DFT results

r2SCAN meta-GGA run on Mg2Zn15Zr2 (space group No. 166) finished: unscreened plasma frequency = 3.66 eV, √⟨v_F²⟩ = 6.21 ×10⁵ m/s, electrical resistivity times electron MFP = 24.5 ×10⁻¹⁶ Ω m², minimum unscreened plasma frequency = 3.46 eV, largest intraband plasma frequency = 4.04 eV, resistivity × MFP along the best axis = 21.4 ×10⁻¹⁶ Ω m²
r2SCAN meta-GGA run on V4W5 (space group C2/m) finished: unscreened plasma frequency = 5.80 eV, √⟨v_F²⟩ = 5.24 ×10⁵ m/s, electrical resistivity times electron MFP = 8.63 ×10⁻¹⁶ Ω m², minimum unscreened plasma frequency = 5.38 eV, largest intraband plasma frequency = 6.12 eV, resistivity × MFP along the best axis = 7.94 ×10⁻¹⁶ Ω m²
r2SCAN meta-GGA run on Ti3NbGe2C2 (space group P3m1) finished: Ti 3d electron count per atom (filled states) = 2.8, occupied Ti 3d band center relative to the Fermi level = -2.76 eV, Nb 4d electron count per atom (filled states) = 4.1, occupied Nb 4d band center relative to the Fermi level = -3.46 eV, Ge 4s electron count per atom (filled states) = 1.5, occupied Ge 4s band center relative to the Fermi level = -8.90 eV
r2SCAN meta-GGA run on As2CaP (space group No. 2) finished: electric field gradient Vzz at Ca = 1.73 ×10²¹ V/m², asymmetry parameter of the electric field gradient at Ca = 0.85, Ca quadrupolar coupling constant CQ (absolute value) = 1.70 MHz, highest Ca NQR frequency = 0.337 MHz, electric field gradient Vzz at P = -8.53 ×10²¹ V/m², asymmetry parameter of the electric field gradient at P = 0.08
r2SCAN meta-GGA run on Gd16Ir4In4O (space group F-43m) finished: electric field gradient Vzz at In = 9.32 ×10²¹ V/m², asymmetry parameter of the electric field gradient at In = 0.02, In quadrupolar coupling constant CQ (absolute value) = 174 MHz, highest In NQR frequency = 29.0 MHz, electric field gradient Vzz at O = -0.10 ×10²¹ V/m², asymmetry parameter of the electric field gradient at O = 0.67
r2SCAN+U run on O4PV (space group No. 62) finished: ΘCW = -50 K
r2SCAN meta-GGA run on CS4Sc8 (space group No. 166) finished: hyperbolic bandwidth = 0.00 eV, average imaginary part of the interband relative permittivity (800–2500 nm) = 28
r2SCAN+rVV10 run on Ba8I4PSb3 (space group No. 166) finished: electric field gradient Vzz at Sb = 4.67 ×10²¹ V/m², asymmetry parameter of the electric field gradient at Sb = 0.46, Sb quadrupolar coupling constant CQ (absolute value) = 61.3 MHz, highest Sb NQR frequency = 17.7 MHz, electric field gradient Vzz at P = 1.28 ×10²¹ V/m², asymmetry parameter of the electric field gradient at P = 0.00
r2SCAN meta-GGA run on Co3GeSe5 (space group No. 10) finished: electronic density of states at the Fermi level N(EF) = 0.26 per eV per atom
r2SCAN meta-GGA run on AlCuSc2 (space group No. 123) finished: average Bader volume of Sc = 12.1 Å^3, average Bader volume of Cu = 22.4 Å^3, average Bader volume of Al = 26.4 Å^3
r2SCAN meta-GGA run on Ca3Pd4Sn2 (space group C2/m) finished: Pd 4d electron count per atom (filled states) = 9.5, occupied Pd 4d band center relative to the Fermi level = -3.01 eV, Sn 5s electron count per atom (filled states) = 1.5, occupied Sn 5s band center relative to the Fermi level = -7.64 eV, Sn 5p electron count per atom (filled states) = 3.3, occupied Sn 5p band center relative to the Fermi level = -2.68 eV
r2SCAN meta-GGA run on AsPd4Si (space group No. 62) finished: ρλ product along the least favorable axis = 25.4 ×10⁻¹⁶ Ω m²
HSE06 hybrid DFT run on LaO4P (space group No. 88) finished: calculated band gap = 6.88 eV [measured: LaO4P (P21/c): band gap 8.7 eV]
r2SCAN meta-GGA run on HKNO2P (space group No. 148) finished: N 2p electron count per atom (filled states) = 4.4, centroid of the occupied N 2p PDOS (E_VBM = 0) = -3.92 eV, H 1s electron count per atom (filled states) = 0.4, centroid of the occupied H 1s PDOS (E_VBM = 0) = -6.54 eV
r2SCAN meta-GGA run on FeHf2Pt9 (space group No. 123) finished: average Bader volume of Hf = 11.2 Å^3, average Bader volume of Fe = 9.9 Å^3, average Bader volume of Pt = 17.2 Å^3
r2SCAN meta-GGA run on Nb2NiV3 (space group No. 166) finished: V quadrupolar coupling constant CQ (absolute value) = 3.72 MHz, highest V NQR frequency = 0.778 MHz, electric field gradient Vzz at Ni = 0.38 ×10²¹ V/m², asymmetry parameter of the electric field gradient at Ni = 0.00, Ni quadrupolar coupling constant CQ (absolute value) = 1.49 MHz, highest Ni NQR frequency = 0.746 MHz
r2SCAN meta-GGA run on Al4BaGa3 (space group No. 123) finished: unscreened plasma frequency = 4.45 eV, √⟨v_F²⟩ = 9.75 ×10⁵ m/s, electrical resistivity times electron MFP = 26.5 ×10⁻¹⁶ Ω m², minimum unscreened plasma frequency = 2.26 eV, largest intraband plasma frequency = 5.21 eV, resistivity × MFP along the best axis = 20.5 ×10⁻¹⁶ Ω m²
r2SCAN+U+rVV10 run on Cl6CrCs2K (space group No. 225) finished: calculated band gap = 3.19 eV
r2SCAN meta-GGA run on Al5PdTi4 (space group No. 123) finished: Ti 3d electron count per atom (filled states) = 3.0, occupied Ti 3d band center relative to the Fermi level = -1.38 eV, Pd 4d electron count per atom (filled states) = 9.4, occupied Pd 4d band center relative to the Fermi level = -4.15 eV, Al 3p electron count per atom (filled states) = 2.4, occupied Al 3p band center relative to the Fermi level = -3.20 eV
r2SCAN+U run on BaMnP2O7 (space group P-1) finished: dE_g/dP = 37.7 meV/GPa, calculated dE_g/d ln V = -1.98 eV, calculated direct band gap deformation potential ∂Eg,dir/∂ln V = -2.22 eV, slope of ln(magnetic moment) vs. ln(volume) = 0.01, bulk modulus of elasticity = 52.5 GPa
r2SCAN meta-GGA run on Ni2Be4Si (space group P63mc) finished: absorptive part of the interband relative permittivity at 3 eV = 17, absorptive part of the interband relative permittivity at 5 eV = 13
r2SCAN meta-GGA run on La6Ga2Bi (space group Immm) finished: unscreened plasma frequency = 1.39 eV, √⟨v_F²⟩ = 1.83 ×10⁵ m/s, electrical resistivity times electron MFP = 52.5 ×10⁻¹⁶ Ω m², minimum unscreened plasma frequency = 1.27 eV, largest intraband plasma frequency = 1.44 eV, resistivity × MFP along the best axis = 46.2 ×10⁻¹⁶ Ω m²
r2SCAN+rVV10 run on Br4I2NpTl2 (space group No. 12) finished: E_hull = 27 meV per atom, cohesive energy of the solid = 3.28 eV atom⁻¹, calculated density = 6.15 g/cm³, SOC-corrected formation energy = -1.187 eV atom⁻¹
r2SCAN meta-GGA run on Al2CuNi4 (space group No. 11) finished: absorptive part of the interband relative permittivity at 3 eV = 8.9, absorptive part of the interband relative permittivity at 5 eV = 9.6